| formula | space group | system | method | remark | result |
|---|---|---|---|---|---|
| Ta2MoO7 | #15 | - | r2SCAN+U+rVV10 | - | E_form -2.8 eV/atom |
| Pt16B15N10 | #81 | no spin | r2SCAN | - | E_form -0.4 eV/atom |
| ordered Cs1.5Li0.5AgBi | #12 | (001) facet | r2SCAN | - | surface energy 0.2 J/m² |
| TiSn3Sb5 | #47 | - | r2SCAN+rVV10 | - | E_form -0.1 eV/atom |
| SmAlSF4 | #38 | - | r2SCAN+rVV10 | - | volumetric mass density 4.86 g/cm3; energy relative to competing phases 67 meV atom⁻¹; DOS at the Fermi level 0.05 per eV per atom |
| ScCoNi3As4 | #156 | - | r2SCAN+rVV10 | - | atomic volume 15 Å³/atom |
| CuBi3 | P21/c | - | r2SCAN+rVV10 | - | atomic volume 29 Å³/atom |
| Ni5SiB2 | #140 | - | r2SCAN | - | E_form -0.4 eV/atom |
| LiVPO4 | #62 | - | r2SCAN+U | - | total magnetic moment per atom 0.0 μ_B/atom |
| FeNi2Ge2As | Pnma | - | r2SCAN | - | B0 121 GPa |
| Ra6Bi2O11 | #1 | - | HSE06 | - | calculated energy band gap 2.9 eV |
| LiCa4La6V6O26 | P-3 | - | r2SCAN | the magnetic order is undecided | total magnetic moment per atom 0.1 μ_B/atom |
| CuOsO3 | I4122 | no spin | r2SCAN+U | - | E_form -0.8 eV/atom |
| SiP2N4S | #4 | - | r2SCAN+rVV10 | - | E_form -0.6 eV/atom |
| Ti2Si | #194 | - | r2SCAN | the magnetic order is undecided | total magnetic moment per atom 0.0 μ_B/atom |
| Cs2SnI4Cl2 | I4/mmm | - | HSE06 | - | calculated energy band gap 1.4 eV |